Pt₃La₂KAs₃ (space group P6̄m2)
functional: r2SCAN
volumetric mass density: 8.71 g/cm3
crystal binding energy relative to isolated atoms: 4.98 eV per atom
electronic density of states at the Fermi level N(E_F): 0.44 per eV per atom

Cr₃CsOS₄ (space group C2/m)
functional: r2SCAN
volumetric mass density: 3.79 g/cm3
crystal binding energy relative to isolated atoms: 4.21 eV per atom